Calculated properties

With r2SCAN+rVV10//rev-vdW-DF2, we obtain for the reaction H2* → 2 H* on Al-terminated Al3Ti(110) precovered with 21.4 H per nm² (1.4 nm² cell) (remark: the same calculation in rev-vdW-DF2 missed its lab check on clean surfaces' barriers; the barrier may be too high, as the path starts above the reactants' lowest state; the layer rearranges into a higher form than its reference, and a lower one may exist; DFT didn't follow the whole path) an activation barrier from the adsorbed reactant of 1.45 eV and an energy of the transition state relative to the gas-phase reactant of 1.38 eV.

Calculations on the reaction Al(hfac)Cl* → AlCl* + hfac* on Al/Cu-terminated η2-CuAl(001) (axes b < c < a) (hfac: hexafluoroacetylacetonate) with optB88-vdW//rev-vdW-DF2 (remark: this method puts whole depositions too far uphill) yield a reaction energy (each species adsorbed separately) of 0.98 eV.

Calculations on the amorphous phase of Ni$_{36}$Al$_{54}$C$_{10}$ (melt-quenched) with LDA on PBEsol geometries (remark: some light atoms bonded to each other; not fully relaxed; a learned potential made the glass) yield a density of states at the Fermi level of 0.34 states/(eV atom).

Calculations on an As vacancy near the interface of pseudomorphic Al$_{0.25}$Ga$_{0.75}$As on GaAs(001) (3.5 Å into the GaAs from interface 1, at a site bonded to 4 Ga) with HISS (remark: one site in one model; a metastable level in HSE06; the same calculation in HSE06 missed its lab check) yield a transition level above valence band of GaAs (+3/+2) of 0.27 eV, a transition level above valence band of GaAs (+2/+1) of 0.07 eV, a transition level above valence band of GaAs (+1/0) of 1.01 eV and a transition level above valence band of GaAs (0/-1) of 0.92 eV.

Calculations on wurtzite Zn0.67Mg0.33O with Sc on 4.17% of the cation sites and compensating vacancies on 2.08% of the cation sites (stress-free, one quasi-random Zn29Mg16Sc2O48 cell, lowest unconstrained path found for polarization reversal in 48 formula units) with r2SCAN (remark: not checked against measurements) yield a switching barrier of 28.3 meV per formula unit.

With LC-ωPBE-D3(BJ)/SMD//B3LYP-D4 with no outer waters and a literature proton hydration energy, we obtain for the formation of [Y(C$_{3}$H$_{2}$O$_{4}$)(H$_{2}$O)$_{5}$]⁺(aq) from [Y(C$_{3}$H$_{3}$O$_{4}$)(H$_{2}$O)$_{7}$]²⁺(aq) with release of H⁺ and 2 H$_{2}$O into solution (ligand, in any protonation state: malonate) (remark: the same calculation in ωB97M-V/SMD missed its lab check; the method's mean absolute error on like measurements is 4.1 log units) a pKa at 25 °C of -0.2.

Calculations on a Zn atom (bonded to 4 O at 1.94 to 2.21 Å) in a-In–Ga–Zn–O with cation ratio In:Ga:Zn = 5:1:3 (defect-free, quenched sample 6) with HSE06 on r2SCAN geometries (remark: such values missed their lab check; a learned potential made the glass; the sign means little, as η is near 1) yield a quadrupole coupling C_Q of ⁶⁷Zn of 26.9 MHz.

Calculations on SiH$_{3}$CH$_{3}$(ads) → SiH$_{2}$CH$_{3}$(ads) + H(ads) on Si-terminated Mo$_{3}$Si(110), CH$_{3}$-precovered at 7.4 nm⁻² (1.35 nm² cell) with rev-vdW-DF2 (remark: not checked against measurements; the layer rearranges into a higher form than its reference, and a lower one may exist; the layer rearranges into a lower form than its reference; the layer has a lower arrangement that the search missed) yield a reaction energy (each species adsorbed separately) of -0.40 eV.

With G0W0@ωB97X-D3(BJ)//ωB97X-D3(BJ), we obtain for gaseous HfH(NMe2)3 (name: tris(dimethylamido)hydridohafnium) (remark: not checked against measurements) a binding energy of occupied level 7 (counted from the highest, with levels of like energy grouped) of 15.5 eV, a binding energy of occupied level 8 (counted from the highest, with levels of like energy grouped) of 16.1 eV, a binding energy of occupied level 9 (counted from the highest, with levels of like energy grouped) of 19.8 eV, a binding energy of occupied level 10 (counted from the highest, with levels of like energy grouped) of 22.9 eV, a binding energy of occupied level 11 (counted from the highest, with levels of like energy grouped) of 27.1 eV and a binding energy of occupied level 12 (counted from the highest, with levels of like energy grouped) of 39.1 eV.

Calculations on a substitutional magnesium impurity at the gallium site adjacent to a substitutional zinc impurity at the gallium site in beta-gallium oxide (in its lowest form at each charge) with HSE06 (remark: the pair may not be bound; its two charges lie on unlike sites or axes; not checked against measurements) yield a transition level above valence band (-1/-2) of 1.60 eV, a pressure coefficient of the transition level's height above the valence band (-1/-2) of 0 meV/GPa and a pressure coefficient of the transition level's depth below the conduction band (-1/-2) of 47 meV/GPa.

With rev-vdW-DF2//r2SCAN+rVV10, we obtain for the etch step (*Ge)2GeI2 + I2(g) → (*Ge)GeI3 + *GeI (I2 breaking the Ge-Ge back bond; once the site has reacted with 1 HI) on Ge(111) with one H on each top Ge atom (1.25 nm² cell) (remark: r2SCAN+rVV10 missed its lab check on barriers; a ligand bridges two atoms, which the equation doesn't show; a lower path may exist; other bonds change too) a reverse barrier of 0.54 eV.

Calculations on the second transition state in the aqueous cleavage of the Sc-O bond of Sc(OH)2(H2O)-OSi(OH)3 (a cluster model of a silicate of Sc) by HF with H3O⁺ (3 further explicit waters, etchant at 1 mol/L, its parts already together, a path on which the metal first binds the new group; at this point: 2 H transfers) with B3LYP-D4/C-PCM yield a Sc-O distance (bond to the leaving group) of 2.194 Å and a magnitude of the imaginary frequency of 749 cm-1.

With transition-state theory on RPBE with rev-vdW-DF2's prefactor, we obtain for an isolated Y adatom on clean Ta-terminated θ-TaN(0001) (remark: the same calculation in r2SCAN+rVV10 missed its lab check on barriers; only a scale, as the barrier is under 3 kT) a rate per path of hopping in the easiest direction (250 °C) of 1.6e+11 s⁻¹ and a rate per path of hopping in the easiest direction (400 °C) of 2.7e+11 s⁻¹.

With HSE06 ΔSCF on r2SCAN+rVV10 geometries, we obtain for a C atom (bonded to 2 H, C and Al; one of 3 alike) of intact adsorbed AlEt3 on (3NH$_{2}$ + NH$_{3}$)/AlN(0001) with one adsorbate on each top-layer Al (coverage 1.00 per nm²) (remark: its lab check passed, but had no case like this; the slab has an unscreened polarization field; the slab's own field lowers the top's lines by roughly 0.55 eV against the substrate's) a core-level C 1s binding energy (from the vacuum level of the adsorbate-free surface, calibrated to one measured line) of 287.08 eV.

Calculations on the reaction SiH$_{3}$CH$_{3}$* → CH$_{3}$* + SiH$_{3}$* on Si-terminated tetragonal MoSi$_{2}$(112) precovered with 5.6 I per nm² (1.24 nm² cell) with harmonic transition-state theory on RPBE//rev-vdW-DF2 (remark: the surface itself rearranges; the barrier may be far too high, as the path may not begin at the reactant's lowest pose; the layer rearranges into a higher form than its reference, and a lower one may exist; the search may have missed a lower arrangement of the layer; the reactant is unbound in this method, so this means little) yield a log10 of the forward rate constant in s⁻¹ (200 °C) of -22.4, a log10 of the forward rate constant in s⁻¹ (300 °C) of -16.6 and a log10 of the forward rate constant in s⁻¹ (400 °C) of -12.4.

With PBEsol, we obtain for interstitial Sn in alpha-quartz GeO2 (P3121) (in the lowest form on its migration path) (remark: not checked against measurements) a lowest principal value of the elastic dipole (positive if it expands the crystal) (charge +2, Fermi level at the valence band top) of 0.8 eV, a middle principal value of the elastic dipole (positive if it expands the crystal) (charge +2, Fermi level at the valence band top) of 5.4 eV and a highest principal value of the elastic dipole (positive if it expands the crystal) (charge +2, Fermi level at the valence band top) of 12.1 eV.

With HISS, we obtain for a substitutional carbon impurity at the oxygen site in monoclinic zirconia (on the O site with 3 Zr neighbours at a mean 2.09 Å, net spin 1 μB at charge +1 and 0 μB at charge 0, in a metastable form at charge 0) (remark: one charge is never the lowest (negative U)) a mass-weighted displacement ΔQ between the charge states (+1/0) of 1.87 amu^½ Å and a largest displacement of an atom between the charge states (+1/0) of 0.12 Å.

Calculations on the gas-phase dissociative electron attachment e⁻ + MgCp(NHtBu) → Mg(NHtBu) + Cp⁻ with r2SCAN-D4//ωB97X-D3(BJ) (remark: not checked against measurements) yield a thermochemical threshold energy at 0 K of 1.75 eV.

Calculations on a C atom (bonded to 3 H and C) of intact adsorbed EtSH on hydroxylated wurtzite ZnO(0001), with 5.6 bridging OH per nm² (coverage 0.92 per nm²) with r2SCAN ΔSCF on r2SCAN+rVV10 geometries (remark: not checked against measurements; the slab has an unscreened polarization field; at best metastable, as a reacted form is lower; a bond of the surface opens) yield a core-level C 1s binding-energy shift (relative to C bonded to 3 H and C in gaseous EtSH) of -1.96 eV, an initial-state part of the C 1s shift (relative to C bonded to 3 H and C in gaseous EtSH) of -0.53 eV and a final-state (screening) part of the C 1s shift (relative to C bonded to 3 H and C in gaseous EtSH) of -1.43 eV.

Calculations on Bi on Si's site next to interstitial Si in diamond cubic Si (Fd-3m) (net spin 0 μB at charge +3 and 1 μB at charge +2) with HISS (remark: one charge is never the lowest (negative U); the pair isn't bound at some charges; this method missed its lab check) yield a transition level above valence band (+3/+2) of 0.45 eV and a transition level below conduction band (+3/+2) of 0.96 eV.

Calculations on an O atom (bonded to 3 In; 3.80 Å from the defect) at an O vacancy with one H 2.5 Å away (charge -1; as H on metal; the missing O was bonded to 3 In; the metals nearest to the vacant site are In at 1.7 Å, In at 2.0 Å, In at 2.5 Å, In at 3.3 Å and In at 4.0 Å) in amorphous In2O3 with r2SCAN (remark: such values missed their lab check; a learned potential made the glass; it may ionize in a larger cell; metals trap two of the electrons, and in HSE06 such forms are almost never as stable as charge +1) yield a quadrupole coupling C_Q of ¹⁷O of 4.36 MHz and a field-gradient asymmetry η of 0.39.

Calculations on a substitutional lithium impurity at the zinc site adjacent to an indium-site vacancy in InGaZnO$_{4}$ (IGZO) (P2/m) (with its cations ordered, on the In site with 6 O neighbours at a mean 2.19 Å, net spin 1 μB at charge -1 and 2 μB at charge -2, in a metastable form at charge -1) with DD-r2SCAN (remark: may be a broken-symmetry spin state; one charge is never the lowest (negative U); the carrier's state changes on the way, so the curve is extrapolated; the carrier changes its orbital on the way; from an extrapolated curve; such barriers missed their lab check, and real ones can be far lower) yield a classical capture barrier from the configuration-coordinate curves (electron capture at charge -1) of 0.24 eV.

With rev-vdW-DF2, we obtain for the splitting of surface-bound SiF$_{3}$CH$_{3}$ into surface-bound SiF$_{2}$CH$_{3}$ and one fluorine adatom on the silicon/titanium-terminated (131) face of C54 TiSi$_{2}$ (a-axis shortest, c-axis longest) (remark: this method missed its lab check; DFT didn't follow the whole path) an activation barrier from the adsorbed reactant of 0.31 eV and an energy of the transition state relative to the gas-phase reactant of -0.48 eV.

With ωB97M-V//r2SCAN+rVV10, we obtain for the reaction Zr(NMe2)* + F* + Ga(NMe2)3(g) → Zr(NMe2)2* + GaF(NMe2)2(g) at a top Zr atom (originally bonded to 6 F) on ZrF$_{4}$ (β polymorph), ($\bar{1}$11) surface (1.80 nm² cell) (remark: not checked against measurements; a state may be metastable) a reaction energy of the ligand's uptake of 0.53 eV.